Simulation summary

## GaNbO4 in C2/m, monoclinic, under biaxial strain of +1.5% in the (001) plane
MACE-MPA-0 (machine-learned potential) results
strain energy per atom: 5.106 meV per atom
avg. in-plane stress (+ = tension): 4.057 GPa

## Sr2RhCoSi2 in P-4m2, tetragonal, under biaxial strain of +3.6% in the (001) plane
r2SCAN results
remark: doubtful
strain energy per atom: 26.58 meV per atom

## Mo3S4Te2 in P3m1, trigonal, under biaxial strain of -3% in the (0001) plane
vdW-DF3-opt2 results
strain energy per atom: 28.58 meV per atom
avg. in-plane stress (+ = tension): -7.331 GPa

## KBrCl6 in C2/m, monoclinic, +3% [100]/[010] shear strain
r2SCAN results
strain energy per atom: 0.202 meV per atom
shearing stress: 0.063 GPa